| Formula | System | Method | Density of states within about 0.4 eV of the Fermi energy [states/eV per atom] | Strain-induced change in total energy [meV atom⁻¹] | Applied uniaxial stress (σ > 0 for tension) [GPa] |
|---|---|---|---|---|---|
| C36 NbCo2 | +2.4% strain applied along the [1-100] axis | r2SCAN | 1.441 | 6.803 | 7.444 |